LuScSe$_{2}$ in P$\bar{3}$m1, trigonal was studied in rMS-RPBEl, where its energy of formation equals -1.5 eV per atom. Within OFR2, Pb$_{4}$GeS$_{4}$Se in R3m, rhombohedral is found to have a calculated band gap of 0.5 eV.